First-principles data

## adsorption structure of SiCl4 on dehydrated a-SiO2 bearing 1.4 free OH nm⁻² and strained, surface-exposed silicon atoms, 0.69 intact molecules per nm²
rev-vdW-DF2//r²SCAN+rVV10 results
remark: the same calculation in r2SCAN+rVV10 missed its lab check; one small patch, and a learned potential made the glass; the surface is metastable, as it has a lower form; at best metastable, as a reacted form is lower in r2SCAN+rVV10
adsorption energy, defined as E(adsorbate/surface) − E(surface) − E(free adsorbate): -0.49 eV

## H2S adsorbed on amorphous Al2O3 with 7.2 F per nm², coverage 0.90 per nm², intact
r²SCAN+rVV10 results
remark: not checked against measurements; one small patch, and a learned potential made the glass; the surface is metastable, as it has a lower form; a bond of the surface opens
adsorption energy, defined as E(adsorbate/surface) − E(surface) − E(free adsorbate): -0.90 eV

## OH adsorbed on silicon (100)-(2×1) terminated with one Cl per dimer atom, 0.85 intact molecules per nm²
ωB97M-V//r²SCAN+rVV10 results
remark: not checked against measurements; at best metastable, as a reacted form is lower in r2SCAN+rVV10; a bond of the surface opens
adsorption energy, defined as E(adsorbate/surface) − E(surface) − E(free adsorbate): -2.76 eV

## CoCp2 adsorbed on fluorinated monoclinic HfO2(001), with 7.6 bridging F per nm², 0.95 intact molecules per nm²
RPBE-D3//r²SCAN+rVV10 results
remark: not checked against measurements; one of several forms of this termination; the surface is metastable, as it has a lower form
adsorption energy, defined as E(adsorbate/surface) − E(surface) − E(free adsorbate): -0.84 eV

## SiMe3Cl adsorbed on Mo(110), with half a layer of O in threefold hollows (2×1), coverage 0.89 per nm², intact
vdW-DF2 results
remark: not checked against measurements; at best metastable, as a reacted form is lower in r2SCAN+rVV10
adsorption energy, defined as E(adsorbate/surface) − E(surface) − E(free adsorbate): -0.53 eV